First-principles data

1. w-AlN, defect pair of scandium replacing aluminum and silicon replacing aluminum, charge state +1: r2SCAN (remark: such values missed their lab check) initial-state N 1s binding-energy shift from the perfect crystal (one atom 3.4 Å from the defect's centre) 0.76 eV, initial-state N 1s binding-energy shift from the perfect crystal (one atom 3.5 Å from the defect's centre) 0.14 eV